formula, symmetry, functional, result
Zn2Ag2Ba3P4, P-3m1, HSE06, calculated minimum vertical gap between the valence and conduction bands 0.09 eV; calculated band gap in the presence of spin-orbit coupling 0.08 eV; calculated smallest same-k valence-to-conduction gap with SOC 0.09 eV
UAc2Rb2Se6, C2/m, r2SCAN+rVV10, U 5f PDOS per atom integrated over occupied states 2.9; occupied U 5f band center relative to the valence band maximum -0.57 eV; Se 4p PDOS per atom integrated over occupied states 4.7; occupied Se 4p band center relative to the valence band maximum -1.98 eV
Cu4MgCa2Si3, P-4m2, r2SCAN, "unscreened Drude plasma frequency ħω_p 5.27 eV; minimum principal-axis bare plasma energy ħω_p,min 5.17 eV; lowest plasmon excitation energy 14.49 eV; −ε′/ε″ (633 nm) 0.67; solar energy absorption of an opaque layer 38 %; luminous transmittance of a 10 nm thick film 49 %"
Pt2Mg5, Ibam, r2SCAN, elastic modulus c44 20.8 GPa; elastic modulus c55 19.5 GPa; elastic modulus c66 47.3 GPa